Calculated properties

MACE-MPA-0 (machine-learned potential) predicts that NiCu$_{2}$Ru$_{5}$ (space group R$\bar{3}$m, #166) has an E$_{f}$ of 0.38 eV per atom. TPSS gives LiYO2 (space group P4/nmm) (remark: doubtful: it includes the strain energy of another functional's geometry) an E$_{f}$ of -2.86 eV per atom. DFT (LDA) gives Al$_{3}$Ga$_{4}$PAs$_{6}$ (space group R3m, #160) (remark: doubtful: it includes the strain energy of another functional's geometry) an E$_{f}$ of -0.41 eV per atom. DFT-r2SCAN predicts that Pd$_{3}$CoTi$_{8}$ (space group P4/mmm, #123) (remark: doubtful: it includes the strain energy of another functional's geometry) has an E$_{f}$ of -0.41 eV per atom.